With DFT-r2SCAN, we obtain for the F_O-Y_Al complex in alpha-Al2O3 (space group R-3c, #167) (charge state +1) (remark: such values missed their lab check, which had only other elements) an initial-state Al 2p binding-energy shift from the perfect crystal (one atom 2.3 Å from the defect's centre) of 0.70 eV, an initial-state Al 2p binding-energy shift from the perfect crystal (one atom 2.4 Å from the defect's centre) of 0.58 eV and an initial-state Al 2p binding-energy shift from the perfect crystal (one atom 2.8 Å from the defect's centre) of 0.74 eV.

With DFT-PBEsol, we obtain for Li on Ta's site in rock-salt TaC (space group Fm-3m) (remark: not checked against measurements) an isotropic principal value of the elastic dipole (positive if it expands the crystal) of -4.1 eV.

Calculations on AlN:Li,Hf (4.17 and 8.33 cat%, respectively), layered hexagonal structure with the layers fixed flat (fully relaxed Al42Hf4Li2N48 supercell, one special quasi-random structure) with DFT-r2SCAN (remark: not checked against measurements) yield an energy relative to the wurtzite phase of 165.3 meV per formula unit.

Calculations on randomly distributed substitutional I on Al sites in Al (space group Fm-3m, #225) (2.9 defects per 100 lattice sites) with DFT-PBEsol (remark: many defects may have changed form on relaxing; a cell changed shape, which a film might not allow) yield a density of states at the Fermi level of 0.43 states/(eV atom).